ωB97X-D3(BJ) gives gaseous CoF3 (name: cobalt trifluoride) a Hirshfeld charge on the Co atom of 0.72 e, a Hirshfeld charge on each F atom of -0.24 e, a Hirshfeld spin population on the Co atom of 3.12 and a Hirshfeld spin population on each F atom of 0.29. ωB97X-D3(BJ) predicts that gaseous Co(MeCp)H (name: hydrido(methylcyclopentadienyl)cobalt) has a Hirshfeld charge on the Co atom of 0.25 e, a Hirshfeld charge on the methylcyclopentadienyl ligand of -0.07 e, a Hirshfeld charge on the lone H on the central Co of -0.18 e, a Hirshfeld spin population on the Co atom of 2.71, a Hirshfeld spin population on the methylcyclopentadienyl ligand of 0.26 and a Hirshfeld spin population on the lone H on the central Co of 0.02. ωB97X-D3(BJ) predicts that gaseous CoHF2 (name: difluorohydridocobalt) has a Hirshfeld charge on the Co atom of 0.50 e, a Hirshfeld charge on the H atom of 0.05 e, a Hirshfeld charge on each F atom of -0.27 e, a Hirshfeld spin population on the Co atom of 1.97, a Hirshfeld spin population on the H atom of -0.14 and a Hirshfeld spin population on each F atom of 0.09. ωB97X-D3(BJ) predicts that gaseous CoHF2⁻ (quartet, anion of: difluorohydridocobalt) has a Hirshfeld charge on the Co atom of 0.14 e, a Hirshfeld charge on the H atom of -0.24 e, a Hirshfeld charge on each F atom of -0.45 e, a Hirshfeld spin population on the Co atom of 2.74, a Hirshfeld spin population on the H atom of 0.07 and a Hirshfeld spin population on each F atom of 0.10. ωB97X-D3(BJ) predicts that gaseous CoF4⁻ (quintet, anion of: cobalt tetrafluoride) has a Hirshfeld charge on the Co atom of 0.48 e, a Hirshfeld charge on each F atom of -0.37 e, a Hirshfeld spin population on the Co atom of 3.22 and a Hirshfeld spin population on each F atom of 0.20. ωB97X-D3(BJ) predicts that gaseous Co(NH2)(chd)⁺ (quartet, cation of: amido(1,3-cyclohexadiene)cobalt) (remark: a ground state's spin is unsure) has a Hirshfeld charge on the Co atom of 0.45 e, a Hirshfeld charge on the amido ligand of -0.03 e, a Hirshfeld charge on the 1,3-cyclohexadiene ligand of 0.58 e, a Hirshfeld spin population on the Co atom of 2.48, a Hirshfeld spin population on the amido ligand of 0.38 and a Hirshfeld spin population on the 1,3-cyclohexadiene ligand of 0.14. ωB97X-D3(BJ) gives gaseous CoMe (name: methylcobalt) a Hirshfeld charge on the Co atom of 0.18 e, a Hirshfeld charge on the methyl ligand of -0.18 e, a Hirshfeld spin population on the Co atom of 1.99 and a Hirshfeld spin population on the methyl ligand of 0.01. ωB97X-D3(BJ) predicts that gaseous CoOCl⁺ (quartet, cation of: chlorooxocobalt) (remark: a ground state's spin is unsure) has a Hirshfeld charge on the Co atom of 0.84 e, a Hirshfeld charge on the O atom of 0.01 e, a Hirshfeld charge on the Cl atom of 0.15 e, a Hirshfeld spin population on the Co atom of 2.06, a Hirshfeld spin population on the O atom of 0.91 and a Hirshfeld spin population on the Cl atom of 0.02.